First-principles data

## PbLaAuSeTe2 (Cmcm)
DFT (PBEsol) results
mean electron effective mass: 0.19 electron masses

## hexagonal antiperovskite Ba3NBi, lattice fixed to that of Ba3NSb
HISS results
calculated smallest direct gap: 1.679 eV

## GeSnS2 (Amm2)
DFT (LDA) results
formation energy: -0.40 eV per atom

## Zr2CrN (R-3m)
PET-OMat-S (machine-learned potential) results
remark: without LO-TO splitting
highest zone-center phonon frequency: 465 cm⁻¹